DFT results

1. LiTaO2 (P63/mmc), interstitial B: r²SCAN net cell magnetic moment change ΔM for one added B atom 1 μ_B